{"compound": "osmium trioxide", "space_group": "Pm-3m", "system": "spin-orbit: if heavy", "method": "Ziman's formula (on r2SCAN's electron-phonon coupling, with PBEsol's spin-orbit correction)", "relative increase in electron-phonon resistivity with temperature at 300 K in r²SCAN (spin-orbit correction included, if any) [% per K]": 0.518}
{"compound": "Ni2PdSn4", "space_group": "C2/m", "system": "spin-orbit: if heavy", "method": "Ziman's formula (on r2SCAN's electron-phonon coupling, with PBEsol's spin-orbit correction)", "relative increase in electron-phonon resistivity with temperature at 300 K in r²SCAN (spin-orbit correction included, if any) [% per K]": 0.353}
{"compound": "Be2PtPd", "space_group": "P4/mmm", "system": "spin-orbit: if heavy", "method": "Ziman's formula (on r2SCAN's electron-phonon coupling, with PBEsol's spin-orbit correction)", "relative increase in electron-phonon resistivity with temperature at 300 K in r²SCAN (spin-orbit correction included, if any) [% per K]": 0.396}
{"compound": "HfScB4", "space_group": "P6/mmm", "system": "spin-orbit: if heavy", "method": "Ziman's formula (on r2SCAN's electron-phonon coupling, with PBEsol's spin-orbit correction)", "relative increase in electron-phonon resistivity with temperature at 300 K in r²SCAN (spin-orbit correction included, if any) [% per K]": 0.541}
{"compound": "Bi2InRh3", "space_group": "P63/mcm", "system": "spin-orbit: if heavy", "method": "Ziman's formula (on r2SCAN's electron-phonon coupling, with PBEsol's spin-orbit correction)", "relative increase in electron-phonon resistivity with temperature at 300 K in r²SCAN (spin-orbit correction included, if any) [% per K]": 0.342}
{"compound": "Ca2Th2N3", "space_group": "R-3m", "system": "spin-orbit: if heavy", "method": "Ziman's formula (on r2SCAN's electron-phonon coupling, with PBEsol's spin-orbit correction)", "relative increase in electron-phonon resistivity with temperature at 300 K in r²SCAN (spin-orbit correction included, if any) [% per K]": 0.384}
{"compound": "Bi3Te4", "space_group": "R-3m", "method": "Ziman's formula (on r2SCAN's electron-phonon coupling, with PBEsol's spin-orbit correction)", "relative increase in electron-phonon resistivity with temperature at 300 K in r²SCAN (spin-orbit correction included, if any) [% per K]": 0.338}
{"compound": "HfTi2AlB8", "space_group": "P6/mmm", "system": "spin-orbit: if heavy", "method": "Ziman's formula (on r2SCAN's electron-phonon coupling, with PBEsol's spin-orbit correction)", "relative increase in electron-phonon resistivity with temperature at 300 K in r²SCAN (spin-orbit correction included, if any) [% per K]": 0.532}
{"compound": "rhenium diboride", "space_group": "R-3m", "system": "spin-orbit: if heavy", "method": "Ziman's formula (on r2SCAN's electron-phonon coupling, with PBEsol's spin-orbit correction)", "relative increase in electron-phonon resistivity with temperature at 300 K in r²SCAN (spin-orbit correction included, if any) [% per K]": 0.393}
{"compound": "PtTe", "space_group": "P63mc", "system": "spin-orbit: if heavy", "method": "Ziman's formula (on r2SCAN's electron-phonon coupling, with PBEsol's spin-orbit correction)", "relative increase in electron-phonon resistivity with temperature at 300 K in r²SCAN (spin-orbit correction included, if any) [% per K]": 0.345}
{"compound": "ZrHfScN3", "space_group": "I4mm", "system": "spin-orbit: if heavy", "method": "Ziman's formula (on r2SCAN's electron-phonon coupling, with PBEsol's spin-orbit correction)", "relative increase in electron-phonon resistivity with temperature at 300 K in r²SCAN (spin-orbit correction included, if any) [% per K]": 0.449}
{"compound": "PtCu6Au", "space_group": "Fm-3m", "system": "spin-orbit: if heavy", "method": "Ziman's formula (on r2SCAN's electron-phonon coupling, with PBEsol's spin-orbit correction)", "relative increase in electron-phonon resistivity with temperature at 300 K in r²SCAN (spin-orbit correction included, if any) [% per K]": 0.358}
{"compound": "ScHf3B2BiS", "space_group": "P3m1", "system": "spin-orbit: if heavy", "method": "Ziman's formula (on r2SCAN's electron-phonon coupling, with PBEsol's spin-orbit correction)", "relative increase in electron-phonon resistivity with temperature at 300 K in r²SCAN (spin-orbit correction included, if any) [% per K]": 0.390}
{"compound": "Sn3Th3Lu2B", "space_group": "P63/mcm", "system": "spin-orbit: if heavy", "method": "Ziman's formula (on r2SCAN's electron-phonon coupling, with PBEsol's spin-orbit correction)", "relative increase in electron-phonon resistivity with temperature at 300 K in r²SCAN (spin-orbit correction included, if any) [% per K]": 0.364}
{"compound": "BiY2Te2", "space_group": "P4/nmm", "system": "spin-orbit: if heavy", "method": "Ziman's formula (on r2SCAN's electron-phonon coupling, with PBEsol's spin-orbit correction)", "relative increase in electron-phonon resistivity with temperature at 300 K in r²SCAN (spin-orbit correction included, if any) [% per K]": 0.344}
{"compound": "BiSc3Sb2", "space_group": "Immm", "system": "spin-orbit: if heavy", "method": "Ziman's formula (on r2SCAN's electron-phonon coupling, with PBEsol's spin-orbit correction)", "relative increase in electron-phonon resistivity with temperature at 300 K in r²SCAN (spin-orbit correction included, if any) [% per K]": 0.368}